Computed values

Formula; Space group; Method; Magnetization M [μB per atom]
Ti3MoAs4; P-3m1; r2SCAN; 0.00
GdNpO4; P4/mmm; r2SCAN+U; 1.50
SrCeAgSe3; Cmcm, no. 63; r2SCAN+rVV10; 0.00
BaNiF5; P212121; r2SCAN+U; 0.14
EuGdRuH6; F-43m, no. 216; r2SCAN; 1.64
Ni5GaSe8; F-43m; r2SCAN; 0.21
La12Y3Sc; P4/mmm, no. 123; r2SCAN; 0.00
RaCuSi2O6; I4/mmm, no. 139; r2SCAN; 0.00
KMgCrF6; P-31c, no. 163; r2SCAN+U; 0.33
Fe3CrV2(PO4)6; P1, no. 1; r2SCAN+U; 0.06
V6CoSi; Pm-3; r2SCAN; 0.00
CeEuAgSi3; Fmmm, no. 69; r2SCAN; 0.17
Ag2CdMnBr6; R3, no. 146; r2SCAN+U+rVV10; 0.00
Np2AsSe; P4/mmm, no. 123; r2SCAN; 2.08
MnCr2TaO8; Cmmm; r2SCAN+U; 0.00
KFeP; P4/nmm, no. 129; r2SCAN+rVV10; 0.00
Y2Hf4Al3N3; C2/c, no. 15; r2SCAN; 0.04
U3Ga5; Cmcm, no. 63; r2SCAN; 0.00
VCrB4; Immm, no. 71; r2SCAN; 0.00
Cu2BCl6; Ibam; r2SCAN+U+rVV10; 0.00
VCoRh2; P4/mmm, no. 123; r2SCAN; 0.40
Ag2Cr2SiS6; C2/m; r2SCAN; 0.00
Li8CoO5F; P1; r2SCAN+U; 0.00
Sc10Sn3Sb3; P-62m, no. 189; r2SCAN; 0.00
Na3PuCl8; P2, no. 3; r2SCAN+rVV10; 0.00
HfFe3B2; P6/mmm, no. 191; r2SCAN; 0.71
AgCuPO4; P21/c; r2SCAN; 0.00
Rb6KO4; P63mc, no. 186; r2SCAN+rVV10; 0.09
RbNa7Co2O6; C2/m, no. 12; r2SCAN+U; 0.00
Sc3HfCu2; P4mm, no. 99; r2SCAN; 0.26
Rb2V3F8; C2/m, no. 12; r2SCAN+U; 0.23
AcRhSbO6; P-31c, no. 163; r2SCAN; 0.11